Formula; Space group; Case; Method; E_C − E_D for As (HSE06) [eV]; HSE06 acceptor ionisation energy of the defect, measured from the top of the valence band [eV]; HSE06 depth of the defect's deepest level from the nearer band edge [eV]
Sr2ZrTiO6; P21/c, #14; As_Ti; the study of a defect in HSE06 (with r²SCAN's lattice and size correction); 0.41; 3.85; 0.41